DFT results

r²SCAN run on KBaSb [Pnma] finished: net magnetization = 0.00 μ_B/atom
HSE run on La1 Li1 O2 [P2_1/c] finished: net magnetization = 0.00 μ_B/atom
r²SCANh run on Lu2 Mg1 O6 Sn1 [R3] finished: net magnetization = 0.00 μ_B/atom
HSE run on O2 Pb1 Pd1 [Imma] finished: net magnetization = 0.00 μ_B/atom
r²SCAN+rVV10 run on CoMn3Te4 [I-42m] finished: net magnetization = 0.25 μ_B/atom
GGA-PBE run on Rb2 Se4 W1 [C2/m] finished: net magnetization = 0.00 μ_B/atom
r²SCAN+rVV10 run on Au1 Cs1 K2 O1 [I4/mcm] finished: net magnetization = 0.00 μ_B/atom
r²SCAN+rVV10 run on Cs2Pd3S4 [Fmmm] finished: net magnetization = 0.00 μ_B/atom
r²SCAN run on Na3Co2O6 [Fdd2] (remark: the magnetic order is undecided) finished: net magnetization = 0.27 μ_B/atom
r²SCAN run on Ge1 Ir1 Y1 [Pnma] finished: net magnetization = 0.00 μ_B/atom
r²SCAN run on As1 Fe1 Mg1 [P-62m] finished: net magnetization = 0.00 μ_B/atom
r²SCAN run on Cu1 Ge1 Ti1 [Pnma] finished: net magnetization = 0.00 μ_B/atom
GGA-PBE run on Cu5 Na1 S3 [P6_322] finished: net magnetization = 0.00 μ_B/atom
r²SCAN run on Hf1 Re2 [P6_3/mmc] finished: net magnetization = 0.00 μ_B/atom
GGA-PBE run on Cu1 Gd1 Zn1 [Imm2] finished: net magnetization = 0.01 μ_B/atom
r²SCAN run on Sr5PdCd2 [Fmmm] finished: net magnetization = 0.03 μ_B/atom